When Ag<sub>3</sub>Pt (Pm-3m, No. 221) (at a pressure of 2 GPa) is calculated with LDA, the V/N is 15.4 Å^3/atom.
We ran r2SCAN on Ga3B2P5 (R3m) (on the lattice of Ga3B2As5) and found that its average nearest-neighbor distance is 2.213 Å and its mean radius of the first coordination shell around the phosphorus site is 2.308 Å.
We ran HSE06 on CdHgSe<sub>2</sub>Te<sub>4</sub>Zn<sub>4</sub> (C2, No. 5) and found that its V/N is 29.0 Å^3/atom.
We ran HSE06 on cadmium pyroantimonate (C2/m, No. 12) and found that its wavenumber of the lowest-lying optical phonon at the Brillouin zone centre (negative if imaginary) is 72.92 1/cm.
We ran PBEsol on ordered Cd<sub>0.6</sub>Zn<sub>0.4</sub>S (R3m, No. 160) (remark: doubtful) and found that its κ<sub>L</sub>,c(300 K) is 5.668 W/mK.
When CaAl2As2 (R-3m) is calculated with evGW@r2SCAN, the calculated band gap E<sub>g</sub> is 1.09 eV.
We ran PBEsol on AsB<sub>2</sub>K<sub>6</sub>P<sub>3</sub> (P1, No. 1) and found that its ΔE<sub>f</sub> is -0.36 eV atom⁻¹.
We ran r2SCAN on NbTiVW (F-43m, No. 216) and found that its electronic density of states near the Fermi level (within about 0.2 eV) is 1.608 states/eV per atom and its avg. Fermi velocity v<sub>F</sub> is 3.859 10⁵ m/s.
When Ca2PdZn3 (R-3m) is calculated with MACE-MPA-0 (machine-learned potential), the V/N is 19.7 Å^3/atom.
We ran PBEsol on zinc metavanadate (C2, No. 5) (+1.8% [010]/[001] shear strain) (remark: doubtful) and found that its longest Zn bond length in the first coordination shell is 1.956 Å.
When RuAlCl6 (R-3m) (+1% uniaxial strain along [0001]) is calculated with r2SCAN (remark: not the ground state; doubtful: the run may have ended in a false, metastable or unconverged electronic or spin state), the calculated band gap E<sub>g</sub> is 0.00 eV.
When O1-NiO2 (P-3m1) (-1.6% uniaxial strain along [1-100]) is calculated with rVV10 (remark: doubtful: it relaxed to a cell whose proportions differ from the given one's by over 8%), the wavenumber of the lowest-lying optical phonon at the Brillouin zone centre (negative if imaginary) is 468.9 1/cm.
We ran r2SCAN on GaSb (Fm-3m) and found that its V/N is 23.7 Å^3/atom.
We ran HSE06+D3(BJ) on CCl<sub>6</sub>Ga<sub>4</sub>O (R3m, No. 160) and found that its V/N is 25.2 Å^3/atom.
When Sr4ZnIn (P4/mmm) (+1.2% uniaxial strain along [001]) is calculated with r2SCAN+SOC, the electronic density of states near the Fermi level (within about 0.2 eV) is 0.779 states/eV per atom, the E(ε) − E(0) is 0.555 meV per atom and the applied uniaxial stress (σ > 0 for tension) is 0.300 GPa.
When Pt2Fe5Pd (I4/mmm) is calculated with mBEEF, the total magnetic moment per atom is 2.05 Bohr magnetons per atom.